DFT results

adsorbed Ni(cyclo-CCHCHCHCH) on the (111) facet of nickel; RPBE//rev-vdW-DF2 (remark: the same calculation in rev-vdW-DF2 missed its lab check); E$_{form}$ (ref. Ni(s), CH$_4$(g), H$_2$(g)): 7.58 eV
Cl on O's site in amorphous Ga-Zn oxide (Ga:Zn = 1:5), at an O site originally bonded to Ga at 1.82 Å, Zn at 1.94 Å, Zn at 2.07 Å, Zn at 2.11 Å, Fermi level at the conduction band minimum, against ½Cl2 and ½O2; HSE06 (relaxed in HSE06) (remark: a learned potential made the glass; not checked against measurements; one site in one model; the ion has left its site, so it's more like an interstitial near a neutral vacancy); formation energy of the defect in the -1 charge state: 2.26 eV
CH2N adsorbed on N/Ti-terminated TiN(100); optB88-vdW//rev-vdW-DF2 (remark: the same calculation in rev-vdW-DF2 missed its lab check); formation energy taking CH$_4$(g), NH$_3$(g) and H$_2$(g) as reference states: 1.66 eV
amorphous indium gallium zinc oxide (In:Ga:Zn = 2:2:1 in atomic ratio) with interstitial fluorine, fluoride site in the -1 state, F bound to 3 In (2.19, 2.25, 2.56 Å), E$_F$ at the CB edge, vs. ½F$_2$; HSE06 (relaxed in HSE06) (remark: a learned potential made the glass; not checked against measurements; one site in one model; includes a lasting rearrangement of the glass); formation energy of the defect in the -1 charge state: -3.44 eV
CH$_3$CH(CH$_3$)NC(CH$_3$)NC(CH$_2$)CH$_3$ adsorbed on the Al-terminated θ-CuAl$_2$(001) surface; RPBE//rev-vdW-DF2 (remark: the same calculation in rev-vdW-DF2 missed its lab check); formation energy taking CH$_4$(g), NH$_3$(g) and H$_2$(g) as reference states: 8.79 eV
PtI adsorbed on Si-terminated PtSi(011) (axes b < a < c); r2SCAN+rVV10//rev-vdW-DF2 (remark: the same calculation in rev-vdW-DF2 missed its lab check); E$_{form}$ (ref. Pt(s), HI(g), H$_2$(g)): -1.42 eV
+2 charged peroxide defect (self-trapped holes) in amorphous indium gallium zinc oxide (In:Ga:Zn = 5:1:6), on atoms within a few Å of an O site at the top of the valence band, originally bonded to Zn at 1.96 Å, Zn at 1.98 Å, Zn at 2.00 Å, In at 2.15 Å, Fermi level at the conduction band minimum, against the perfect film; DD-PBE0 (remark: a learned potential made the glass; not checked against measurements, and a related check on crystals missed; one site in one model); formation energy of the defect in the +2 charge state: 3.50 eV
interstitial oxygen in amorphous InGaZnO$_4$ quenched at 3 K/ps, at a site where it rests at charge 0 as a peroxide ion, with O bonded to Ga at 2.04 Å, Zn at 2.13 Å, In at 2.27 Å, and O bonded to In at 2.16 Å, In at 2.20 Å, Fermi level at the conduction band minimum, against ½O2; HSE06 (relaxed in HSE06) (remark: a learned potential made the glass; not checked against measurements, and a related check on crystals missed; one site in one model; includes a lasting rearrangement of the glass); formation energy of the defect in the 0 charge state: 0.61 eV
CHCHCHCHCHO/Cu(111) adsorption system; optB88-vdW//rev-vdW-DF2 (remark: the same calculation in rev-vdW-DF2 missed its lab check); formation energy taking CH$_4$(g), H$_2$O(g) and H$_2$(g) as reference states: 6.60 eV
BCl adsorbed on Co(0001); optB88-vdW//rev-vdW-DF2 (remark: the same calculation in rev-vdW-DF2 missed its lab check); formation energy taking BH$_3$(g), HCl(g) and H$_2$(g) as reference states: -2.11 eV
CHCHCCHCH adsorbed on the Co/Si termination of CoSi$_2$(110); r2SCAN+rVV10//rev-vdW-DF2 (remark: the same calculation in rev-vdW-DF2 missed its lab check); E$_{form}$ using CH$_4$ gas and H$_2$ gas as references: 4.84 eV
N_O in amorphous Ga-Zn oxide (Ga:Zn = 5:1), site: O, original coordination: 3 Ga (1.84, 1.92, 1.96 Å), Fermi level: CBM, reference states: ½N$_2$ and ½O$_2$; r2SCAN meta-GGA (remark: a learned potential made the glass; not checked against measurements, and a related check on crystals missed; one site in one model); formation energy of the defect in the +1 charge state: 6.41 eV; formation energy of the defect in the -1 charge state: 3.65 eV